Calculated properties

## hydroxyl-terminated α-Al2O3(0001) at a bridging OH coverage of 15.3 nm⁻², Al atom (bonded to 3 I, and to 3 O of the surface) of intact adsorbed AlI3, surface coverage 0.73 nm⁻²
r2SCAN+rVV10 results
shortest bond length Al-I: 2.67 Å
longest bond length Al-I: 2.79 Å
shortest bond length Al-O (to the surface): 1.97 Å
longest bond length Al-O (to the surface): 1.99 Å
height above the adsorbate-free surface's top heavy atom: 1.4 Å